Computed values

According to r2SCAN with semicore states, a Zn atom (bonded to 4 O at 1.97 to 2.00 Å) in amorphous In-Ga-Zn oxide (In:Ga:Zn = 5:1:6) (defect-free, quenched sample 3) (remark: such values missed their lab check; a learned potential made the glass) has a quadrupole coupling C_Q of ⁶⁷Zn of 11.6 MHz.
At the r2SCAN level, a Zn atom (bonded to 4 O at 1.92 to 2.09 Å) in amorphous 1:1:2 indium-gallium-zinc oxide (melt-quench model no. 3, without defects) (remark: such values missed their lab check; a learned potential made the glass) shows a quadrupole coupling C_Q of ⁶⁷Zn of 28.0 MHz and a field-gradient asymmetry η of 0.21.
According to r2SCAN, a Zn atom (bonded to 4 O; 2.85 Å from the defect) at interstitial H (charge -1; as a hydroxyl; nearest metals Zn at 2.3 Å, Zn at 2.3 Å, In at 2.5 Å, Zn at 2.6 Å and Zn at 2.6 Å) in indium zinc oxide (amorphous, 1 In per 5 Zn) (remark: such values missed their lab check; a learned potential made the glass; it may ionize in a larger cell; metals trap two of the electrons, and in HSE06 such forms are almost never as stable as charge +1; includes a lasting rearrangement of the glass) has a quadrupole coupling C_Q of ⁶⁷Zn of -22.3 MHz and a field-gradient asymmetry η of 0.40.
According to r2SCAN, a Zn atom (bonded to 4 O; 3.79 Å from the defect) at an O vacancy (charge 0; the missing O was bonded to 2 In and 1 Zn; nearest metals In at 1.7 Å, Zn at 2.0 Å, In at 2.2 Å, In at 3.1 Å and Zn at 3.8 Å) in indium zinc oxide (amorphous, 1 In per 1 Zn) (remark: such values missed their lab check; a learned potential made the glass) has a quadrupole coupling C_Q of ⁶⁷Zn of 19.8 MHz and a field-gradient asymmetry η of 0.40.